First-principles data

Q: What does rev-vdW-DF2 give for HCOO adsorbed on Ru(0001) precovered with 1.3 (Cp) per nm² (1.59 nm² cell)?
A: The net QTAIM charge on the adsorbate is -0.63 e, the change in work function due to adsorption is -0.13 eV and the upper end of the adsorbate's harmonic vibrational spectrum is 2938 1/cm.

Task: estimate the rev-vdW-DF2 result for Si2H6 adsorbed on Mo(321) precovered with 3.0 (CH3)3CN per nm² (1.67 nm² cell) (remark: an adsorbed state may be short-lived; only a state on top of the layer, and a chemisorbed one may have been missed; it may split as it lands; the layer has a lower arrangement that the search missed).
Answer: net QTAIM charge on the adsorbate 0.00 e, change in work function due to adsorption 0.05 eV and upper end of the adsorbate's harmonic vibrational spectrum 2161 1/cm

Q: What does r2SCAN+rVV10 give for Ti(NMe2)4 adsorbed on a free monolayer of WS2 (non-dissociative adsorption, θ = 0.72 nm⁻²)?
A: The net atoms-in-molecules (Bader) charge on the adsorbate is 0.02 e and the shift in the local vacuum level above the surface upon adsorption is -0.16 eV.

Task: estimate the r2SCAN+rVV10 result for MeOH adsorbed on fluorinated bixbyite Y2O3(111), with 9.3 F per nm² (coverage 0.52 per nm², intact) (remark: one of several forms of this termination).
Answer: net atoms-in-molecules (Bader) charge on the adsorbate 0.04 e and shift in the local vacuum level above the surface upon adsorption -0.42 eV

Task: estimate the r2SCAN+rVV10 result for RuO₄ on GaN(0001) with 75% of top Ga sites capped by OH and 25% by H₂O (non-dissociative adsorption, θ = 0.95 nm⁻²) (remark: the slab has an unscreened polarization field; the surface is metastable, as it has a lower form).
Answer: net atoms-in-molecules (Bader) charge on the adsorbate -0.04 e and shift in the local vacuum level above the surface upon adsorption 0.13 eV

Q: What does rev-vdW-DF2 give for Hf(cyclo[CCHCHCHCH])Cp(NH)Cl adsorbed on Hf/N-terminated HfN(100)?
A: The net QTAIM charge on the adsorbate is -1.44 e, the work function change upon adsorption at one adsorbate per 1.54 nm² is 0.25 eV and the upper end of the adsorbate's harmonic vibrational spectrum is 3420 1/cm.

Task: estimate the rev-vdW-DF2 result for HCOO adsorbed on Ir(111) with a precoverage of 2.9 CH₂CHCH₂ nm⁻² (1.03 nm² of surface per periodic cell).
Answer: net QTAIM charge on the adsorbate -0.55 e, change in work function due to adsorption -0.06 eV and upper end of the adsorbate's harmonic vibrational spectrum 2930 1/cm

Q: What does rev-vdW-DF2 give for adsorbed WBr₅ on the Si-terminated tetragonal-phase WSi₂(112) slab with a preadsorbed N(CH₃)₂ coverage of 3.2 nm⁻² (1.24 nm² of surface per periodic cell)?
A: The net QTAIM charge on the adsorbate is -1.25 e, the change in work function due to adsorption is 0.89 eV and the upper end of the adsorbate's harmonic vibrational spectrum is 207 1/cm.